Calculated properties

We ran r²SCAN on V3PN [Cmcm] and found that its magnetic moment is 0.0 μB/atom.
When ErScIr2Ga4 [Amm2] is calculated with r²SCAN (remark: 4f moments left out), the magnetic moment is 0.0 μB/atom.
We ran GGA-PBE on YZrOs₄ [#164] and found that its magnetic moment is 0.0 μB/atom.
When BaLuPt₂ [#59] is calculated with r²SCAN, the magnetic moment is 0.0 μB/atom.